titanium disilicide (Cmcm), Ta diffusing interstitially, b > c > a by optB86b-vdW on r2SCAN geometries (remark: not checked against measurements) -> migration energy in the (010) plane 2.00 eV, 3D migration barrier 3.23 eV, transition-state solution energy of Ta, highest saddle, vs. elemental bulk Ta 6.51 eV, ΔE (true interstitial − most stable form, on a host atom's site) 0.73 eV, activation energy for migration as a true interstitial, with no stop on a host atom's site 1.32 eV